Simulation summary

An O atom (bonded to 1 In, 1 Ga and 1 Zn; 3.78 Å from the defect) at interstitial H (charge +1; as a hydroxyl; nearest metals Zn at 2.7 Å, Zn at 2.7 Å, Zn at 2.7 Å, Zn at 3.5 Å and In at 3.8 Å) in amorphous InGaZnO4 of low density (5.24 g/cm³) was studied in DFT-r2SCAN (remark: such values missed their lab check; a learned potential made the glass), where its quadrupole coupling C_Q of ¹⁷O equals 4.72 MHz and its field-gradient asymmetry η equals 0.61.